- Bi<sub>2</sub>S<sub>2</sub>Se [Immm], (100) face, 12.2 Å film: LDA valence band maximum below the vacuum level 5.35 eV
- tantalum vanadium oxide (Ta<sub>2</sub>VO<sub>6</sub>) [C2/m], (010) face, 5.6 Å film: TM valence band maximum below the vacuum level 2.94 eV
- CdPbO3 [R-3], (0001) surface, 10.0 Å film: LAK valence band maximum below the vacuum level 6.44 eV
- ordered Cd<sub>0.5</sub>Hg<sub>0.5</sub>S [I-42d], (110) face, 6.2 Å film: r²SCAN+SOC valence band maximum below the vacuum level 5.91 eV
- silver zinc indium selenide (AgZnInSe<sub>3</sub>) [Cm], (010) face, 4.1 Å film: r²SCAN valence band maximum below the vacuum level 5.70 eV
- palladium chromium oxide (PdCrO<sub>4</sub>) [I4<sub>1</sub>md], (110) face, 4.5 Å film: GGA-PBEsol valence band maximum below the vacuum level 6.75 eV
- strontium tin telluride (SrSn<sub>2</sub>Te<sub>3</sub>) [Immm], (010) face, 9.6 Å film: GGA-PBEsol valence band maximum below the vacuum level 4.16 eV
- Ga<sub>3</sub>Al<sub>2</sub>P<sub>4</sub>Sb [R3m], (11-20) face, 3.9 Å film: GGA-PBEsol valence band maximum below the vacuum level 5.53 eV
- ZrPt2S2Se4 [Cm], sheet, 2 layers: HSE06+D3 (remark: doubtful) valence band maximum below the vacuum level 6.09 eV
- HfSTe [P3m1], free-standing 2D crystal, 2 layers: r²SCAN valence band maximum below the vacuum level 4.80 eV
- francium copper arsenide (FrCuAs) [C2/m], (010) face, 8.3 Å film: GGA-PBEsol valence band maximum below the vacuum level 3.80 eV
- Mo3S5Te, I substituting for S (site 3 of 5) in a sheet, 1 in 15: HSE06 (remark: doubtful) valence band maximum below the vacuum level 4.62 eV